HISS run on O2 as a molecular interstitial in an amorphous oxide with cation composition In:Zn = 1:5, void-adjacent site where it sits as triplet O2 in charge state 0, one O not bonded to any metal, the other bonded to Zn at 2.27 Å (remark: a learned potential made the glass; not checked against measurements, and a related check on crystals missed; one site in one model) finished: effective correlation energy U = -0.03 eV
rev-vdW-DF2 run on α-cristobalite SiO2(101) with 4.9 NH2 per nm², band of the rock of CH3 bonded to Si (the 2nd highest in wavenumber of 3 such; 2 modes per cell) at the reacting site after the step N-H* + SiMe3(NMe2) → N-SiMe3* + HNMe2, 1.6 nm² cell (remark: such values missed their lab check in r2SCAN+rVV10; one of several forms of this termination; the product may have lower forms) finished: harmonic wavenumber (intensity-weighted mean) = 760 cm-1
DFT-HSE06 run on monoclinic HfO2 (P21/c), La on Hf's site next to interstitial H, charge +1, spin 1/2, about C1 symmetry, nucleus: Hf with 7 O at 2.02 to 2.28 Å, 3.91 Å from the atom with the most spin (remark: the isotropic part lacks core polarization) finished: principal ¹⁷⁷Hf hyperfine value (smallest in size) = 1.18 MHz, principal ¹⁷⁷Hf hyperfine value (middle in size) = 1.29 MHz, principal ¹⁷⁷Hf hyperfine value (largest in size) = 11.1 MHz
r2SCAN with HSE06 band edges run on anatase TiO2, Ni-on-Ti substitution (remark: such peaks were too low in GaN; this method missed its lab check on levels) finished: emission peak if radiative (hole capture at charge -2) = 1.07 eV
rev-vdW-DF2//PBE0-D3(BJ) run on gas-phase reaction cyclo[CH(SiCl3)CHCHCHCH] → cyclo[C(SiCl3)CHCHCHCH] + H (remark: not checked against measurements) finished: reaction enthalpy at 298 K = 344.5 kJ/mol
binary-encounter-Bethe (BEB) theory on Hartree-Fock orbitals with an ωB97M-V threshold run on gaseous MnH(CO), name: carbonylhydridomanganese (remark: not checked against measurements; Hartree-Fock's electronic state may differ from DFT's) finished: total electron-impact ionization cross section at 8 eV = 0.0720 Å², total electron-impact ionization cross section at 10 eV = 0.302 Å², total electron-impact ionization cross section at 12 eV = 0.625 Å², total electron-impact ionization cross section at 15 eV = 1.30 Å², total electron-impact ionization cross section at 20 eV = 2.56 Å², total electron-impact ionization cross section at 30 eV = 4.52 Å²
ωB97X-D3(BJ) run on the transition state of the gas-phase reaction Al(CH3CH(CH3)O)(CH3)2 + SiH3OSiOSiH3 → Al(Si(CH3)(OSiH3)2)(CH3CH(CH3)O)(CH3), singlet path; second reactant: a molecular model of a twofold Si, which is a silylene; surface modeled: silica finished: Al-C distance (breaking bond) = 2.08 Å, Al-C Mayer bond order (breaking bond) = 0.72, Al-Si distance (forming bond) = 2.40 Å, Al-Si Mayer bond order (forming bond) = 0.65, Si-C distance (forming bond) = 2.42 Å, Si-C Mayer bond order (forming bond) = 0.41
r2SCAN+rVV10//PBE0-D3(BJ) run on gas-phase reaction CH3CH(OH)CH2NCH2 → CH3CHOH + CH2NCH2 (remark: not checked against measurements) finished: reaction enthalpy at 298 K = 272.7 kJ/mol
r2SCAN+rVV10//rev-vdW-DF2 run on dissociation of adsorbed SiCl2F2 into adsorbed SiCl2F and adsorbed F on the Si-terminated (021) surface of C49-TiSi2 (indexed with a < c < b) (remark: the same calculation in rev-vdW-DF2 missed its lab check) finished: activation barrier from the adsorbed reactant = 0.89 eV, energy of the transition state relative to the gas-phase reactant = 0.58 eV
DD-PBE0 on r2SCAN geometries run on added Ga atom in a-SiBCN (8% H), q = 0, ensemble mean over amorphous models, lowest-energy site in each (remark: not checked against measurements; the glass is a bond-switching model; the guest binds to a flaw of the glass in some cells; the glass settled further in some cells) finished: solution energy (against a free Ga atom) = -2.28 eV
HSE06 on r2SCAN geometries run on amorphous In-Ga-O with In:Ga = 3:1, In atom (bonded to 6 O at 2.15 to 2.33 Å), pristine structure from quench run 1 (remark: such values missed their lab check, which had only other elements; a learned potential made the glass) finished: quadrupole coupling C_Q of ¹¹⁵In = 163 MHz
DFT-r2SCAN run on O vacancy with added S near the amorphous SiO2/amorphous InGaZnO4 interface, in the amorphous InGaZnO4, 0.8 Å away from interface 1 (remark: one site in one model; a lower structure may be missing; not checked against measurements) finished: binding energy (positive if bound) relative to a free S atom (charge +2 before and after) = 2.39 eV, binding energy (positive if bound) relative to a free S atom (Fermi level at the CBM of amorphous InGaZnO4) = 3.74 eV
HSE06 (relaxed in HSE06) run on F on O's site in amorphous InGaZnO4 of low density (5.53 g/cm³), at an O site originally bonded to Ga at 1.85 Å, Zn at 1.87 Å, Zn at 1.97 Å (remark: a learned potential made the glass; not checked against measurements; one site in one model; includes a lasting rearrangement of the glass; the glass itself moved as HSE06 relaxed it) finished: transition level below conduction band (+1/-1) = -0.84 eV
harmonic transition-state theory on optB88-vdW//rev-vdW-DF2 run on formation of adsorbed cyclopentadiene and H* from cyclo[CH2CH2CHCHCH]* on Ru(10-11) (remark: the same calculation in rev-vdW-DF2 missed its lab check on barriers) finished: log10 of the forward rate constant in s⁻¹ (200 °C) = 12.5, log10 of the forward rate constant in s⁻¹ (300 °C) = 12.6, log10 of the forward rate constant in s⁻¹ (400 °C) = 12.7, log10 of the backward rate constant in s⁻¹ (300 °C, per site at unit coverages) = 7.1
rev-vdW-DF2//r2SCAN+rVV10 run on bare Cu(111) surface, reaction Si(nPr)(OMe)3 → Si(nPr)(OMe)2* + OMe* (Si(nPr)(OMe)3 = trimethoxy(propyl)silane), simulation cell cross-section 1.48 nm² (remark: r2SCAN+rVV10 missed its lab check on barriers) finished: activation barrier (from the adsorbed state) = 1.17 eV, transition-state energy (relative to the separated reactants) = 0.28 eV
DFT-HSE06 run on alpha-quartz GeO2, H interstitial, charge 0, spin 1/2, about C1 symmetry, nucleus: O with 2 Ge at 1.74 to 1.82 Å, 1.82 Å from the atom with the most spin (remark: this charge is never the stable one) finished: isotropic ¹⁷O hyperfine coupling a = -75.9 MHz, axial ¹⁷O hyperfine coupling b (A∥ = a + 2b) = -28.5 MHz, net spin on the atom (in its Voronoi cell) = 0.166 electrons, net s spin on the atom (in its PAW sphere) = 0.009 electrons, net p spin on the atom (in its PAW sphere) = 0.137 electrons
r2SCAN+rVV10 run on HfO2 (polar orthorhombic Pca2₁) doped with Tm on 12.5% of the cation sublattice and charge-balanced by vacancies on 3.12% of O sites, fully relaxed Hf28Tm4O62 supercell, one special quasi-random structure finished: mean static permittivity (at fixed strain) = 21.9, static permittivity along the long axis a (at fixed strain) = 18.9, static permittivity along b (at fixed strain) = 21.9, static permittivity along the polar axis c (at fixed strain) = 24.8
DFT (LDA) run on BaTiO3 (perovskite, 8 f.u. cell, 1 Al in place of Ti, 1 F in place of O), lowest-energy configuration found, relaxed at zero stress, space group Cm, pseudocubic axes a ≤ b ≤ c, single domain, clamped, 0 K (remark: the same calculation in r2SCAN+rVV10 missed its lab check; a very soft mode makes the permittivity uncertain along one axis; functionals disagree over twofold along one direction; the cell is polar, so this may be a frozen ferroelectric's response) finished: mean static permittivity = 720, static permittivity along a = 1060, static permittivity along b = 1060, static permittivity along c = 38.7
HSE06//r2SCAN+rVV10 run on β-Si3N4(0001) with 6.0 × 10¹⁴ F/cm² and 6.0 × 10¹⁴ NH/cm², after taking up 4.0 × 10¹⁴ HF/cm², removal of one surface atom as NH3(g), 1.50 nm^2 surface supercell (remark: not checked against measurements; a rebuilt layer, which a real surface needn't reach; an upper bound) finished: removal energy (at the easiest site found, with any ligands taken from the surface) = 1.10 eV
HISS run on H interstitial in 2:1:3 (In:Ga:Zn) amorphous In-Ga-Zn oxide, S3 (162-atom structural model) (remark: a learned potential made the glass; not checked against measurements) finished: transition level below conduction band (+1/-1, between each charge's most stable site, counting only the hydride at -1) = -0.60 eV, transition level below conduction band (+1/-1, between each charge's most stable site) = -0.46 eV
rev-vdW-DF2 run on TiSi(210) surface step from NH3* + Cl* to NH2* + HCl* (reaction on the Si-terminated slab, bulk cell b < c < a) finished: N-H distance in the transition state (breaking bond) = 3.52 Å, H-Cl distance in the transition state (forming bond) = 1.30 Å, magnitude of the transition state's imaginary frequency (rigid slab) = 87 cm-1, net Bader charge on the adsorbate in the transition state = -0.50 e, zero-point correction to the forward barrier = -0.18 eV
r2SCAN+rVV10 run on one Fe atom on a free-standing trigonal-prismatic (1H) MoS2 monolayer with two adjacent S top-bottom pairs missing, at the energy maximum along the penetration reaction coordinate finished: distance from the sheet's mid-plane = 0.24 Å, Bader charge of Fe = 0.13 e, Hirshfeld moment of Fe = 2.47 μB, net spin moment = 2 μB, shortest Fe-Mo distance = 2.23 Å, shortest Fe-S distance = 2.38 Å
scalar-relativistic MP2 run on isolated neutral V–Bi diatomic system, lowest state identified, spin-unrestricted SCF (remark: less sure, as one determinant describes the pair poorly; unlike r2SCAN's) finished: net number of unpaired spins (1.4 Å apart) = 0.00
DFT-r2SCAN run on monoclinic ZrO2, Ge-on-Zr substitution, in the q = -2 charge state (remark: such values missed their lab check) finished: initial-state O 1s binding-energy shift from the perfect crystal (one atom 1.9 Å from the defect's centre) = -0.21 eV, initial-state O 1s binding-energy shift from the perfect crystal (one atom 2.0 Å from the defect's centre, the lower in value of 2 sorts there) = -0.37 eV, initial-state O 1s binding-energy shift from the perfect crystal (one atom 2.0 Å from the defect's centre, the higher in value of 2 sorts there) = -0.24 eV, initial-state O 1s binding-energy shift from the perfect crystal (mean over 2 atoms 2.6 Å from the defect's centre, the lower in value of 2 sorts there) = -0.81 eV, initial-state O 1s binding-energy shift from the perfect crystal (one atom 2.6 Å from the defect's centre, the higher in value of 2 sorts there) = -0.65 eV, initial-state O 1s binding-energy shift from the perfect crystal (one atom 2.7 Å from the defect's centre) = -0.82 eV